{"formula": "Ti8Sr5Ba3O24", "sg": "P4/mmm", "xc": "r2SCAN shifted to the HSE06 gap", "refractive index at long wavelengths": 2.26, "electronic permittivity": 5.10, "refractive index at 589 nm": 2.35, "birefringence at long wavelengths": 0.001, "birefringence at 589 nm": 0.002, "Abbe number": 17}